Simulation summary

H interstitial in amorphous InGaZnO4 (cooling rate 3 K/ps) (O site avg., first neighbours = 1 In + 1 Ga + 2 Zn) was studied in r2SCAN (remark: a learned potential made the glass; not checked against measurements), where its ΔE vs the average O site for the +1 charge state equals 0.12 eV.
a-In-Ga-Zn-O (In:Ga:Zn = 2:1:1) containing an H_i defect (mean over O[1Ga+2Zn] environments) was studied in r2SCAN (remark: a learned potential made the glass; not checked against measurements), where its ΔE vs the average O site for the +1 charge state equals -0.27 eV.
oxygen vacancy (V_O) in amorphous indium gallium zinc oxide with In:Ga:Zn = 1:3:6 (mean over O[1Ga+3Zn] environments) was studied in r2SCAN (remark: a learned potential made the glass; not checked against measurements), where its ΔE vs the average O site for the +2 charge state equals 0.04 eV.